Within r2SCAN+rVV10 on rev-vdW-DF2 geometries, an ordered monolayer of the thiol C11H24S (R-SH → RS* + ½ H2, R = undecyl) on pristine (111) facet of Ag (molecular coverage 3.97 nm⁻², 2 per periodic cell) (remark: this kind of calculation missed its lab check; without the metal adatoms that real thiolates bind; such changes were mostly too negative) is found to have a work function shift ΔΦ on coating of -0.64 eV.
An ordered monolayer of the silanetriol C12H12O3Si (O-H* + R-Si(OH)3 → O-Si(OH)2R* + H2O, R = biphenyl-4-yl) on β-Si₃N₄(0001) surface bearing 6.0 OH and 6.0 NH per square nanometer (molecular coverage 4 nm⁻², 2 per periodic cell) was studied in r2SCAN+rVV10 on rev-vdW-DF2 geometries (remark: this kind of calculation missed its lab check; such changes were mostly too negative; the silanes aren't cross-linked), where its coating-induced work function change Δφ from the vacuum level shift under flat-band conditions equals -2.34 eV.
An ordered monolayer of the sulfonic acid C4H10O3S (R-SO3H → RSO3* + H*, R = butyl, H* on a surface anion) on pristine α-Al₂O₃(0001) (molecular coverage 2.56 nm⁻², 1 per periodic cell) was studied in rev-vdW-DF2 (remark: this kind of calculation missed its lab check; such changes were mostly too negative), where its coating-induced work function change Δφ from the vacuum level shift under flat-band conditions equals 0.09 eV.
Within rev-vdW-DF2, an ordered monolayer of the carboxylic acid C7H6O2 (R-COOH → RCOO* + ½ H2, R = phenyl) on bare Cu(100) (3.94 molecules per nm², 2 per cell) (remark: this kind of calculation missed its lab check; such changes were mostly too negative) is found to have a work function shift ΔΦ on coating of -1.10 eV.
Within rev-vdW-DF2, an ordered monolayer of the phosphonic acid C11H25O4P (R-PO(OH)2 → RPO3H* + H*, R = 11-hydroxyundecyl, H* on a surface anion) on bare monoclinic HfO2(001) (3.79 molecules per nm², 1 per cell) (remark: this kind of calculation missed its lab check; such changes were mostly too negative; includes a rearrangement of the surface) is found to have a coating-induced work function change Δφ from the vacuum level shift under flat-band conditions of -1.52 eV.
An ordered monolayer of the alkyne C10H18 (R-C≡CH → RCC* + ½ H2, R = octyl) on pristine (0001) facet of Co (molecular coverage 3.81 nm⁻², 1 per periodic cell) was studied in r2SCAN+rVV10 on rev-vdW-DF2 geometries (remark: this kind of calculation missed its lab check; such changes were mostly too negative), where its work function shift ΔΦ on coating equals -1.31 eV.
Within rev-vdW-DF2, an ordered monolayer of the alkyne C20H38 (Si-H* + R-C≡CH → Si-CH=CHR*, R = octadecyl) on hydrogen-terminated silicon (100) 2×1 surface with one hydrogen atom on every dimer atom (molecular coverage 3.38 nm⁻², 2 per periodic cell) (remark: this kind of calculation missed its lab check; such changes were mostly too negative) is found to have a coating-induced work function change Δφ from the vacuum level shift under flat-band conditions of -0.86 eV.
Within optB88-vdW on rev-vdW-DF2 geometries, an ordered monolayer of the alkyne C12H5F17 (R-C≡CH → RCC* + ½ H2, R = 1H,1H,2H,2H-perfluorodecyl) on bare Mo(110) (3.58 molecules per nm², 1 per cell) (remark: this kind of calculation missed its lab check; such changes were mostly too negative; noisy by about 0.05 eV) is found to have a work function shift ΔΦ on coating of 0.70 eV.
An ordered monolayer of the carboxylic acid C3H6O2 (R-COOH → RCOO* + H*, R = ethyl, H* on a surface anion) on clean anatase TiO₂(101) surface (molecular coverage 3.45 nm⁻², 2 per periodic cell) was studied in optB88-vdW on rev-vdW-DF2 geometries (remark: this kind of calculation missed its lab check; such changes were mostly too negative), where its coating-induced work function change Δφ from the vacuum level shift under flat-band conditions equals -1.38 eV.
Within optB88-vdW on rev-vdW-DF2 geometries, an ordered monolayer of the phosphonic acid C18H39O3P (R-PO(OH)2 → RPO3H* + H*, R = octadecyl, H* on a surface anion) on bare wurtzite ZnO(10-10) (molecular coverage 3.98 nm⁻², 2 per periodic cell) (remark: this kind of calculation missed its lab check; such changes were mostly too negative; a proton has passed between the heads, so the equation gives their average form) is found to have a coating-induced work function change Δφ from the vacuum level shift under flat-band conditions of -0.33 eV.
Within BEEF-vdW on rev-vdW-DF2 geometries, an ordered monolayer of the phosphonic acid C6H7O3P (R-PO(OH)2 → RPO3* + H2, R = phenyl) on pristine (0001) facet of Ru (molecular coverage 4.54 nm⁻², 2 per periodic cell) (remark: this kind of calculation missed its lab check; such changes were mostly too negative) is found to have a work function shift ΔΦ on coating of -1.13 eV.
Within optB88-vdW on rev-vdW-DF2 geometries, an ordered monolayer of the silanetriol C12H28O3Si (O-H* + R-Si(OH)3 → O-Si(OH)2R* + H2O, R = dodecyl) on SiO₂(101) (α-cristobalite, 4.9 single Si-OH/nm²) (molecular coverage 2.45 nm⁻², 1 per periodic cell) (remark: this kind of calculation missed its lab check; such changes were mostly too negative; the silanes aren't cross-linked) is found to have a coating-induced work function change Δφ from the vacuum level shift under flat-band conditions of 0.22 eV.
Within optB88-vdW on rev-vdW-DF2 geometries, an ordered monolayer of the carboxylic acid C11H5F17O2 (R-COOH → RCOO* + ½ H2, R = 1H,1H,2H,2H-perfluorodecyl) on pristine (110) facet of W (molecular coverage 2.83 nm⁻², 1 per periodic cell) (remark: this kind of calculation missed its lab check; such changes were mostly too negative; noisy by about 0.05 eV) is found to have a work function shift ΔΦ on coating of -0.89 eV.
An ordered monolayer of the thiol C12H26S (R-SH → RS* + ½ H2, R = dodecyl) on pristine (111) facet of Pt (molecular coverage 5 nm⁻², 1 per periodic cell) was studied in BEEF-vdW on rev-vdW-DF2 geometries (remark: this kind of calculation missed its lab check; such changes were mostly too negative), where its work function shift ΔΦ on coating equals -2.18 eV.
Within optB88-vdW on rev-vdW-DF2 geometries, an ordered monolayer of the thiol C6H5F9S (R-SH → RS* + H*, R = 1H,1H,2H,2H-perfluorohexyl, H* on a surface anion) on pristine Cu₂O(111) (molecular coverage 1.61 nm⁻², 1 per periodic cell) (remark: this kind of calculation missed its lab check; such changes were mostly too negative; a non-stoichiometric surface may be more stable; includes a rearrangement of the surface) is found to have a coating-induced work function change Δφ from the vacuum level shift under flat-band conditions of -1.05 eV.
An ordered monolayer of the sulfonic acid C8H18O3S (R-SO3H → RSO3* + H*, R = octyl, H* on a surface anion) on bare m-ZrO₂(1̄11) surface (molecular coverage 2.25 nm⁻², 1 per periodic cell) was studied in BEEF-vdW on rev-vdW-DF2 geometries (remark: this kind of calculation missed its lab check; such changes were mostly too negative), where its coating-induced work function change Δφ from the vacuum level shift under flat-band conditions equals -1.03 eV.